Calculated properties

## Pd2Ni6GeSi7 [Pm], -2.25% uniaxial strain along [010]
DFT (LDA) results
electronic density of states near the Fermi level (within about 0.4 eV): 0.294 states/eV per atom

## trigonal NbW3S7Se [P3m1, No. 156]
rev-vdW-DF2 results
electronic density of states near the Fermi level (within about 0.4 eV): 0.210 states/eV per atom

## trigonal Ta2RuN3 [P3, No. 143]
DFT-PBEsol results
electronic density of states near the Fermi level (within about 0.4 eV): 0.382 states/eV per atom

## VHfTaC3 [P3m1], +1.5% biaxial strain in the (0001) plane
DFT-PBE results
electronic density of states near the Fermi level (within about 0.4 eV): 0.341 states/eV per atom
strain energy Es: 8.474 meV/atom
mean biaxial stress (tension positive): 8.355 GPa

## NbRu4MoC6 [P-6m2], +4.5% uniaxial strain along [0001], other dimensions held
revTPSS results
electronic density of states near the Fermi level (within about 0.4 eV): 0.560 states/eV per atom

## rhombohedral As8Te9 [R-3m, No. 166], -1% biaxial strain in the (0001) plane
PBE+D4 results
electronic density of states near the Fermi level (within about 0.4 eV): 0.183 states/eV per atom

## orthorhombic HfRu2IrO8 [Pmmm, No. 47], +1.5% biaxial strain in the (100) plane
DFT-PBE results
electronic density of states near the Fermi level (within about 0.4 eV): 0.598 states/eV per atom
strain energy Es: 5.722 meV/atom
mean biaxial stress (tension positive): 5.500 GPa

## orthorhombic Ta2WSi3 [Cmcm, No. 63]
DFT-PBEsol results
electronic density of states near the Fermi level (within about 0.4 eV): 0.596 states/eV per atom

## Ta2NbN3 [Pmm2], +2% uniaxial strain along [010]
DFT-PBEsol results
electronic density of states near the Fermi level (within about 0.4 eV): 0.120 states/eV per atom
strain energy Es: 5.835 meV/atom
σ_uniaxial (tensile > 0): 8.561 GPa

## monoclinic NaVS2 [C2/m, No. 12], +1.5% biaxial strain in the (001) plane
DFT-PBE results
electronic density of states near the Fermi level (within about 0.4 eV): 0.685 states/eV per atom
largest atomic spin magnetic moment: 1.754 μ_B

## rhombohedral Li2Ni3SbO8 [R-3m, No. 166]
DFT-PBE results
electronic density of states near the Fermi level (within about 0.4 eV): 0.387 states/eV per atom
spin polarization near the Fermi level: 94.60 %
largest atomic spin magnetic moment: 0.762 μ_B

## rhombohedral TiTaNb2Ni8 [R3m, No. 160]
DFT-PBEsol results
electronic density of states near the Fermi level (within about 0.4 eV): 1.310 states/eV per atom

## Au2In3Al [Cmmm]
AM05 results
remark: doubtful
electronic density of states near the Fermi level (within about 0.4 eV): 0.297 states/eV per atom

## RhCu3Al8 [C2], +2.4% biaxial strain in the (001) plane, other dimensions held
optB88-vdW results
electronic density of states near the Fermi level (within about 0.4 eV): 0.373 states/eV per atom

## TaHf5CN5 [P3m1]
DFT-PBE results
electronic density of states near the Fermi level (within about 0.4 eV): 0.264 states/eV per atom

## PdAu6Cu2Sn3 [P-3m1], at 6 GPa
DFT-PBE results
electronic density of states near the Fermi level (within about 0.4 eV): 0.272 states/eV per atom

## orthorhombic ReCoP [Pnma, No. 62], +3.38% shear strain between [010] and [100]
DFT (LDA) results
electronic density of states near the Fermi level (within about 0.4 eV): 0.807 states/eV per atom

## orthorhombic Pb3HfNb2O9 [Cmmm, No. 65], -2.4% biaxial strain in the (001) plane
DFT-r2SCAN results
electronic density of states near the Fermi level (within about 0.4 eV): 0.296 states/eV per atom
mean biaxial stress (tension positive): -10.64 GPa

## skutterudite FeSb3
DFT-PBE results
electronic density of states near the Fermi level (within about 0.4 eV): 0.736 states/eV per atom
spin polarization near the Fermi level: -68.89 %
largest atomic spin magnetic moment: 1.006 μ_B

## hexagonal Sb [P63/mmc, No. 194]
DFT-PBE results
electronic density of states near the Fermi level (within about 0.4 eV): 0.651 states/eV per atom

## AlB5N3P3 [Amm2]
r2SCAN+rVV10 results
remark: doubtful
electronic density of states near the Fermi level (within about 0.4 eV): 0.134 states/eV per atom

## monoclinic Sn3Ge5 [Pm, No. 6], at 1 GPa
DFT-PBEsol results
electronic density of states near the Fermi level (within about 0.4 eV): 0.084 states/eV per atom

## skutterudite-type NiSb3, -1% biaxial strain in the (110) plane
DFT-PBE results
electronic density of states near the Fermi level (within about 0.4 eV): 0.521 states/eV per atom
strain energy Es: 1.951 meV/atom
mean biaxial stress (tension positive): -1.262 GPa

## NaNb4O5F [P4/mmm], +1% biaxial strain in the (001) plane
WC results
electronic density of states near the Fermi level (within about 0.4 eV): 0.244 states/eV per atom

## trigonal VSTe [P3m1, No. 156], on the lattice of HfSTe
r2SCAN+rVV10 results
electronic density of states near the Fermi level (within about 0.4 eV): 0.760 states/eV per atom
spin polarization near the Fermi level: 69.99 %
largest atomic spin magnetic moment: 1.615 μ_B

## VS2 [Pa-3], +2% biaxial strain in the (001) plane, other dimensions held
revPBE results
remark: doubtful
electronic density of states near the Fermi level (within about 0.4 eV): 0.944 states/eV per atom
spin polarization near the Fermi level: 47.56 %

## Na4Fe3ZnAs4 [Pmm2], -0.5% uniaxial strain along [100]
DFT-PBE results
electronic density of states near the Fermi level (within about 0.4 eV): 0.618 states/eV per atom
spin polarization near the Fermi level: -29.94 %
largest atomic spin magnetic moment: 2.561 μ_B
strain energy Es: 0.059 meV/atom
σ_uniaxial (tensile > 0): -0.257 GPa

## orthorhombic ZrNbN2 [Imma, No. 74], -0.5% uniaxial strain along [100]
DFT-PBEsol results
electronic density of states near the Fermi level (within about 0.4 eV): 0.382 states/eV per atom
strain energy Es: 0.340 meV/atom
σ_uniaxial (tensile > 0): -1.893 GPa

## monoclinic Au2CuSn3 [C2/m, No. 12]
WC results
electronic density of states near the Fermi level (within about 0.4 eV): 0.373 states/eV per atom

## trigonal Hf4S2Se3Te3 [P3m1, No. 156], +2% uniaxial strain along [1-100]
DFT-r2SCAN results
electronic density of states near the Fermi level (within about 0.4 eV): 0.132 states/eV per atom

## C14 TiCr2
rVV10 results
electronic density of states near the Fermi level (within about 0.4 eV): 0.780 states/eV per atom

## monoclinic NbCr2RuCN [Pm, No. 6]
DFT-r2SCAN results
electronic density of states near the Fermi level (within about 0.4 eV): 0.618 states/eV per atom